DFT results

zinc-blende SiGe in F-43m, P on Si's site next to interstitial F, an ordered alloy, charge 0, Cs symmetry, local vibrational mode: the 4th highest of 7, in a phonon gap
functional: r2SCAN
remark: its lab check passed, but had no case like this
harmonic vibrational frequency: 321 cm^-1

sapphire (Al₂O₃), complex formed by carbon incorporated on the oxygen sublattice and silicon incorporated on the aluminum sublattice (C_O–Si_Al), charge +2, C1 symmetry, local vibrational mode: the only one, shared by the defect's C and Si
functional: r2SCAN
remark: its lab check passed, but had no case like this
harmonic vibrational frequency: 932 cm^-1
harmonic mode frequency ω (80-site supercell, Brillouin zone sampled at one point): 947 cm^-1
harmonic frequency with ¹³C substituted for ¹²C at the defect C atom: 909 cm^-1
wavenumber ν̃ in the harmonic approximation (Si-30 replacing Si-28 on the defect's Si site): 927 cm^-1

o-HfO₂ in #29, complex formed by titanium incorporated on the hafnium sublattice and the hydrogen interstitial (Ti_Hf–Hᵢ), charge +1, C1 symmetry, local vibrational mode: the 3rd highest of 3, a bend or wag of H across its bond to O
functional: r2SCAN
harmonic vibrational frequency: 856 cm^-1

α-cristobalite SiO2(101) with 4.9 single silanols per nm², band of the torsion of OH bonded to Hf (the lower in wavenumber of 2 such; one mode per cell) at the reacting site before the step O-Hf(C5H5)(OH)2* + H2O → O-Hf(OH)3* + CpH (earlier: HfCp(NMe2)3 binds at O-H and loses NMe2 as HNMe2, then H2O replaces the grafted group's NMe2 with OH, releasing HNMe2 (twice)), 1.6 nm² cell
functional: PBEsol
remark: such values missed their lab check in r2SCAN+rVV10; less sure, as it couples to atoms that were held
harmonic frequency: 512 cm^-1